W3CrB4 (space group #44), -1.5% uniaxial strain parallel to [100] | GGA-PBEsol | density of states N(E) averaged over approximately EF ± 0.2 eV: 0.430 states/eV per atom | ΔE vs. the undeformed cell: 3.359 meV per atom | uniaxial tensile stress (negative in compression): -7.137 GPa
ScCu3P2 (space group #164), at the lattice parameters of YCu3P2 | GGA-PBEsol | density of states N(E) averaged over approximately EF ± 0.2 eV: 0.108 states/eV per atom | shear modulus (VRH average): 20.78 GPa | VRH-averaged elastic modulus E: 58.21 GPa | elastic constant C11: 190.3 GPa | elastic constant C12: 96.83 GPa | elastic constant C13: 59.80 GPa
SrMnZnP (space group #129) | GGA-PBEsol | density of states N(E) averaged over approximately EF ± 0.2 eV: 0.547 states/eV per atom | spin polarization P close to the Fermi level: -11.90 % | shear modulus (VRH average): 21.13 GPa | VRH-averaged elastic modulus E: 57.00 GPa | elastic constant C11: 105.1 GPa | elastic constant C12: 63.46 GPa
UPtSn (space group #189) | DFT-LDA | density of states N(E) averaged over approximately EF ± 0.2 eV: 2.587 states/eV per atom | spin polarization P close to the Fermi level: 71.89 % | max. atomic spin moment ms: 2.147 μ_B
Cu5SnSi (space group P4/mmm) | HSE | density of states N(E) averaged over approximately EF ± 0.2 eV: 0.224 states/eV per atom
Ag3Cu3Ga2 (space group #47), at the lattice parameters of Pd3Cu3Ga2 | r²SCAN+SOC | density of states N(E) averaged over approximately EF ± 0.2 eV: 0.259 states/eV per atom
Ba2TiSnS6 (space group #99) | LDA+SOC | density of states N(E) averaged over approximately EF ± 0.2 eV: 0.268 states/eV per atom
WAs2 (space group C2/m), +2.4% biaxial strain in the (001) plane | GGA-PBEsol | density of states N(E) averaged over approximately EF ± 0.2 eV: 0.442 states/eV per atom | ΔE vs. the undeformed cell: 16.52 meV per atom | average in-plane stress (tensile positive): 6.317 GPa